Simulation summary

Formula & Symmetry & Case & Functional & Remark & Result \\
\hline
Y8As4P3S & R-3m & Sb substituting for P, 1 in 6 & r2SCAN+SOC & doubtful: it includes the strain energy of another functional's geometry & substitution energy 1.43 eV \\
tetragonal MnCuTlSe₂ & I4̄m2, no. 119 & - & DFT (r2SCAN) & not the ground state & largest local spin magnetic moment μ_spin 4.330 μB \\
monoclinic ScLiI₄ & C2/m, no. 12 & Te_I center (next to 1 Li and 2 Sc), substitution level 1/24 & DFT (LDA) & doubtful: it includes the strain energy of another functional's geometry & substitution energy 2.35 eV \\
orthorhombic FeHfB₄ & Cmmm, no. 65 & - & DFT (r2SCAN) & - & average DOS within approximately ±0.4 eV of the Fermi level 0.301 states/eV per atom \\
orthorhombic ordered Cd₀.₇₅Hg₀.₂₅O & Pmn2₁, no. 31 & - & hybrid DFT (HSE06) & - & calculated energy gap 0.60 eV \\
NiAs-type ScTe & - & Sn_Sc center, substitution level 1/24 & r2SCAN+rVV10 & - & average DOS within approximately ±0.4 eV of the Fermi level 0.739 states/eV per atom \\
KIBr6 & C2/m & neutral Br-on-I antisite, 40-atom cell, from the pure elements & hybrid DFT (HSE06) & - & ΔE_f 0.39 eV \\
YSc4GaN6 & P2/m & neutral N vacancy (site 3 of 4), 24-atom cell & DFT (r2SCAN) & - & average outward displacement of the defect's nearest neighbors 0.073 Å; largest host-atom relaxation distance 0.084 Å \\
Sc6S2Se & C2/m & - & PET-MAD-S 1.6 (machine-learned potential) & - & ΔH_f -1.23 eV/atom \\
orthorhombic ordered BaS₀.₂Se₀.₈(100) slab & Immm, no. 71 & film 6.9 angstroms in thickness & PBEsol+D3(BJ) & doubtful: it includes the strain energy of another functional's geometry & γ_surf 0.95 J/m2 \\
hexagonal GaRuMg₂(101̄0) slab & P6₃/mmc, no. 194 & film 11.2 angstroms in thickness & optB88-vdW & doubtful: it includes the strain energy of another functional's geometry & γ_surf 1.57 J/m2 \\
tetragonal Ni₅GeSi & P4/mmm, no. 123 & - & r2SCAN+SOC & - & average DOS within approximately ±0.4 eV of the Fermi level 0.450 states/eV per atom \\